Computed values

- TiNb<sub>3</sub>Ru<sub>4</sub> (P4/mmm): SevenNet-0 (machine-learned potential) isotropic shear modulus μ (Hill approximation) 24.04 GPa, E<sub>Hill</sub> 69.70 GPa, elastic constant C<sub>11</sub> 247.8 GPa, elastic constant C<sub>12</sub> 222.9 GPa, elastic constant C<sub>13</sub> 219.1 GPa, elastic constant C<sub>33</sub> 261.5 GPa